Simulation summary

r²SCAN+rVV10 gives a wurtzite Al₀.₆₇Sc₀.₃₃N(0001) film sandwiched between Ti-terminated TiN(111) electrodes under short-circuit conditions (8 cation planes thick, ordered alloy with zigzag chains of the rarer cation, rock-salt TiN strained to fit the film, single domain, with 1/3 N added for each outermost cation at its top interface, polarized toward the top interface, planes counted from the interface that the polarization points away from) (remark: not checked against measurements; the electrode is strained by up to 5.6%) a density of states at the Fermi level in cation plane 7 of 0.0066 per eV per cation and a density of states at the Fermi level in cation plane 8 of 0.073 per eV per cation.